HSE06+rVV10 on r2SCAN+rVV10 geometries predicts that one Mo atom on free-standing pristine monolayer MoS$_{2}$ in the 1H phase, under 4% biaxial tension (remark: not checked against measurements; may not be converged; assumes that the spin changes freely) has an out-of-plane migration barrier through the layer, starting at the deepest site of 1.49 eV.
ωB97M-V/SMD//B3LYP-D4 with no outer waters gives the aqueous species C$_{3}$H$_{7}$NO$_{2}$S (singlet, protonated at amine N and thiol S; ligand, in any protonation state: L-cysteinate) a q$_{IAO}$(most negative donor atom) of -0.75 e and a maximum hydrogen IAO charge of 0.388 e.